| formula | symmetry | functional | remark | result |
|---|---|---|---|---|
| LaCuZnGa2 | I-4m2 | r²SCAN | - | average volume per atom 18.9 Å3/atom |
| dititanium trisulfide | R-3m, No. 166 | rVV10 | doubtful: it relaxed to a cell whose proportions differ from the given one's by over 8%; without LO-TO splitting | highest optical phonon frequency at Γ 346 cm⁻¹ |